First-principles data

Compound & Space group & System & Theory & Remark & Electron work function [eV] \\
\hline
MnPtGe(11-20) & P-6m2 & 6.4 Å thick layer & MS-B86bl & - & 4.43 \\
TiPd2In(10-10) & P6_3/mmc & 11.4 Å thick layer & r2SCAN+SOC & - & 4.47 \\
YMn2Ga4(101) & I4/mmm & 8.0 Å thick layer & PBEsol & - & 4.67 \\
VWAl & P3m1 & (11-20) surface, 8.7 Å film & vdW-DF-C09 & - & 4.42 \\
Ta3WMo8(001) & Immm & 4.8 Å thick layer & PBEsol & - & 4.07 \\
AuCu3In(001) & Imma & 6.4 Å thick layer & LDA & - & 4.38 \\
ScZrIn & - & (100) thin film, approx. thickness 8 Å, Pb instead of the outermost In & HISS+SOC & - & 3.18 \\
Ca3PdCu & - & (010) film, about 8 Å thick (on the ordered crystal's own axes), with La for the outermost Ca & HSE03 & - & 2.78 \\
Ti5Ni6Al & Immm & (001) surface, 17.9 Å film & vdW-DF2 & - & 4.25 \\
NbIr2(101) & I4_1/amd & 7.7 Å thick layer & r²SCAN & - & 4.40 \\
Mn4CuAl5 & P4/mmm & (110) surface, 3.9 Å film & r²SCAN & doubtful & 4.36 \\
Sc4TiAs5 & - & (100) film, about 8 Å thick ({310} on the underlying cubic axes), with Mg for the outermost Sc & HSE12s & - & 4.85 \\
Hf2NbAg & P4/mmm & (110) surface, 4.8 Å film & r2SCAN+D3(BJ)+SOC & - & 4.11 \\
La3IrNi2Zn3(10-10) & P-62m & 12.3 Å thick layer & r²SCAN & - & 2.62 \\
TaRuAu & I4mm & (110) surface, 11.7 Å film & PBEsol & - & 4.88 \\
Nb3N & Pnma & (100) surface, 13.7 Å film & BEEF-vdW & - & 3.88 \\
KTiS2(11-20) & R3m & 5.3 Å thick layer & LDA & - & 3.19 \\
Fe5Rh(100) & C2/m & 12.9 Å thick layer & r2SCAN+rVV10 & - & 3.79 \\
CaLaSi2 & - & (001) thin film, about 13 Å thick, orientation given in the ordered crystal's axes, with gallium in place of the outermost silicon & OFR2 & - & 4.04 \\
Ta2Si & Pnma & (100) surface, 13.4 Å film & MS-PBEl & - & 3.60 \\
YNiSiN & - & (100) thin film, about 7 Å thick, orientation given in the ordered crystal's axes, with cobalt in place of the outermost nickel & HSE06 & - & 3.54 \\
Ti2VGe6(001) & C222 & 13.4 Å thick layer & HSE06 & - & 3.94 \\
Rh3Pt(110) & P4/mmm & 3.8 Å thick layer & TASK & - & 5.07 \\
Zr2Sn & P4/nmm & (100) surface, 10.2 Å film & PBEsol & - & 3.82 \\
VIr3(311) & Pm-3m & 3.4 Å thick layer & LDA & - & 4.74 \\
Ba3Al2Sn2(100) & Immm & 4.6 Å thick layer & PBEsol & - & 2.58 \\
Nb2VMo & F-43m & (110) surface, 6.7 Å film & PBEsol & - & 4.69 \\
alpha′-Ag3In(111) & Pm-3m & 9.6 Å thick layer & HSE06 & - & 4.38 \\
Ta2Al3 & - & (100) film, about 9 Å thick, with Ge for the outermost Al & r²SCAN & - & 4.15 \\
BaRh2Sn & P63/mmc & (10-10) surface, 7.9 Å film & r²SCAN & - & 3.05 \\
MgYPdAg(110) & F-43m & 21.6 Å thick layer & rVV10 & - & 3.61 \\
Hf3Ti3GeSi2 & P-62m & (10-10) surface, 6.0 Å film & PBEsol & - & 4.00 \\